compound & symmetry & system & functional & remark & log10 of the solubility in F atoms per host atom (100 °C) & log10 of the solubility in F atoms per host atom (400 °C) & log10 of the solubility in F atoms per host atom (800 °C) \\
\hline
C1 N1 Ti2 & I4_1/amd, no. 141 & interstitial fluorine, F on the N site with the host atom pushed off it, p(F2) = 1 bar, assuming no compound formation & RPBE on rescaled r2SCAN geometries & not checked against measurements; the lowest interstitial has a host atom off its site, which may take a high barrier to reach; in the undisturbed crystal it would dissolve less, bind to vacancies much more strongly and perhaps move faster & -19.3 & -12.5 & -9.2 \\
N3 Nb4 & I4/mmm, no. 139 & interstitial fluorine, F kicks out one N and occupies its site, HF and H2 partial pressures of 1 bar each, neglecting compound formation & r2SCAN+rVV10 on rescaled r2SCAN geometries & not checked against measurements; the lowest interstitial has a host atom off its site, which may take a high barrier to reach & -25.4 & -15.9 & -11.4 \\